Calculated properties

## MgAg6Zn (space group P4/mmm), neutral Mg interstitial, 32-atom cell
DFT-PBEsol results
electronic density of states near the Fermi level (within about 0.4 eV): 0.270 states/eV per atom

## D024 HfPt$_{3}$, substitutional Nb impurity at the Hf site (Nb$_{Hf}$) (site 1 of 2), 1-in-8 replacement
optB88-vdW results
electronic density of states near the Fermi level (within about 0.4 eV): 0.280 states/eV per atom

## Co$_{2}$Ni$_{2}$Si$_{7}$Ge (space group Fmm2), substitutional As impurity at the Si site (As$_{Si}$) (site 1 of 5), 1-in-14 replacement
DFT (LDA) results
electronic density of states near the Fermi level (within about 0.4 eV): 0.239 states/eV per atom

## Zr$_{3}$C$_{2}$ (space group R3m), substitutional Si impurity at the C site (Si$_{C}$) (site 1 of 2), with 7.14% silicon
DFT (LDA) results
remark: doubtful: the average over energy may be far from the value at the Fermi level itself, and can even change the other way
electronic density of states near the Fermi level (within about 0.4 eV): 0.483 states/eV per atom

## ordered Cu$_{2}$Sb$_{0.5}$As$_{0.5}$ (space group P4mm), substitutional Ge impurity at the As site (Ge$_{As}$), 1-in-4 replacement
DFT-PBE results
electronic density of states near the Fermi level (within about 0.4 eV): 0.316 states/eV per atom

## W$_{2}$MoN$_{3}$ (space group P-6m2), substitutional Se impurity at the N site (Se$_{N}$) (next to 6 W), +2% biaxial strain in the (0001) plane, 1/12 doping
DFT-r2SCAN results
electronic density of states near the Fermi level (within about 0.4 eV): 0.491 states/eV per atom

## TaWMo$_{2}$Se$_{8}$ (space group Pmm2)
DFT (LDA) results
remark: doubtful
electronic density of states near the Fermi level (within about 0.4 eV): 0.255 states/eV per atom

## ordered PdTe$_{0.5}$Se$_{0.5}$ (space group P-6m2)
DFT-r2SCAN results
electronic density of states near the Fermi level (within about 0.4 eV): 0.504 states/eV per atom